With DFT (r2SCAN), we obtain for GeTbTi (I4/mmm, No. 139) (remark: 4f moments left out) a logarithmic volume derivative of the magnetic moment of 0.40 and a modulus of hydrostatic compression of 90.3 GPa.
With DFT (r2SCAN), we obtain for EuMnOSe (Cmc21) a logarithmic volume derivative of the magnetic moment of 0.12 and a modulus of hydrostatic compression of 61.5 GPa.